Calculated properties

At the PET-OMAD-S (machine-learned potential) level, monoclinic ZnCdC$_2$N$_4$ (P2/m, #10) shows an energy relative to the composition-weighted average of CdCN$_2$ and ZnCN$_2$ in their R$\bar{3}$m forms of 13.50 meV per atom.